Simulation summary

Ag2B2SeS3 [C2], at a temperature of 300 K
functional: r²SCAN
lattice thermal conductivity along the a axis: 1.4 W/m-K
lattice contribution to the b-axis thermal conductivity: 1.6 W/m-K
lattice thermal conductivity along [001]: 1.5 W/m-K